DFT results

Crystal, Space group, System, Functional, Remark, Result
Nb3Te4, P63/m, dilute Ge solute, r2SCAN+rVV10, it replaces Te; with a chemical potential of -0.85 eV for the replaced atom, enthalpy of solution from the pure element -0.04 eV
monoclinic Sc3S4, C2/m, Cu at infinite dilution, r2SCAN, it replaces Sc; with a chemical potential of -2.62 eV for the replaced atom, enthalpy of solution from the pure element 1.00 eV
D019 Co3Pt, P63/mmc, dilute Ta solute, r2SCAN, it replaces Co; with a chemical potential of -0.1 eV for the replaced atom, enthalpy of solution from the pure element -0.62 eV
eta-Mn3N2, I4/mmm, Si at infinite dilution, r2SCAN, it replaces Mn; with a chemical potential of -0.29 eV for the replaced atom, enthalpy of solution from the pure element 0.74 eV
tetragonal perovskite RuSrO3, I4/mcm, Cu at infinite dilution, r2SCAN, it replaces Ru; with a chemical potential of -1.12 eV for the replaced atom, enthalpy of solution from the pure element -0.56 eV
La3Ir3O11, Pn-3, dilute Al solute, r2SCAN, it replaces Ir; with a chemical potential of -0.71 eV for the replaced atom, enthalpy of solution from the pure element -5.98 eV
tetragonal Al3Ti, I4/mmm, Te at infinite dilution, r2SCAN, it replaces Al; with a chemical potential of -0.34 eV for the replaced atom, enthalpy of solution from the pure element 0.54 eV
orthorhombic AlCu3, Pmmn, Bi at infinite dilution, r2SCAN, it replaces Al; with a chemical potential of -0.69 eV for the replaced atom, enthalpy of solution from the pure element 1.85 eV
D8m W5Si3, -, Sb at infinite dilution, r2SCAN, it replaces Si; with a chemical potential of -0.47 eV for the replaced atom, enthalpy of solution from the pure element 2.57 eV
D019 Mn3Ge, -, Cu at infinite dilution, r2SCAN, it replaces Ge; with a chemical potential of -0.48 eV for the replaced atom, enthalpy of solution from the pure element 0.15 eV
orthorhombic Ga2Co3Ge, Cmmm, P at infinite dilution, r2SCAN, it replaces Ge; with a chemical potential of -0.21 eV for the replaced atom, enthalpy of solution from the pure element -0.60 eV
Y2C electride, R-3m, Ir at infinite dilution, r2SCAN+rVV10, it replaces C; with a chemical potential of -1.28 eV for the replaced atom, enthalpy of solution from the pure element -0.54 eV
orthorhombic Pd2Nb, Immm, Cu at infinite dilution, r2SCAN, it replaces Pd; with a chemical potential of -0.63 eV for the replaced atom, enthalpy of solution from the pure element 0.01 eV
orthorhombic IrV2B2, Pnnm, dilute nitrogen on the boron site, r2SCAN, with a chemical potential of -0.67 eV for the replaced atom, enthalpy of solution from the pure element 1.16 eV
YCuAl, P-62m, dilute S solute, r2SCAN, it replaces Cu; with a chemical potential of -0.52 eV for the replaced atom, enthalpy of solution from the pure element -3.01 eV
W, Pm-3n, dilute Ru solute, r2SCAN, it replaces W, enthalpy of solution from the pure element -0.02 eV; change in volume on solute incorporation -2.8 Å³ per solute atom; strongest solute–vacancy binding energy among neighboring sites 0.22 eV
Sc3Fe2Si3, Cmcm, dilute P solute, r2SCAN, it replaces Si; with a chemical potential of -1.07 eV for the replaced atom, enthalpy of solution from the pure element -2.37 eV
monoclinic Al7Co2Mn2, C2/m, Ru at infinite dilution, r2SCAN, it replaces Co; with a chemical potential of -1.03 eV for the replaced atom, enthalpy of solution from the pure element -1.68 eV
orthorhombic MnB4, Pnnm, Al at infinite dilution, r2SCAN, it replaces Mn; with a chemical potential of -1.18 eV for the replaced atom, enthalpy of solution from the pure element 1.94 eV
τ-AlMn, -, Sn at infinite dilution, r2SCAN, it replaces Al; with a chemical potential of -0.6 eV for the replaced atom, enthalpy of solution from the pure element 0.37 eV
V3Se4, C2/m, dilute Sn solute, r2SCAN, it replaces V; with a chemical potential of -1.92 eV for the replaced atom, enthalpy of solution from the pure element 0.37 eV
L10 IrMn, P4/mmm, In at infinite dilution, r2SCAN, it replaces Ir; with a chemical potential of -0.66 eV for the replaced atom, enthalpy of solution from the pure element 0.06 eV
Ir3Se8, R-3, dilute Mn solute, r2SCAN, it replaces Ir; with a chemical potential of -1.3 eV for the replaced atom, enthalpy of solution from the pure element -1.83 eV
orthorhombic FeWB, Pnma, Si at infinite dilution, r2SCAN, it replaces B; with a chemical potential of -0.95 eV for the replaced atom, enthalpy of solution from the pure element 0.11 eV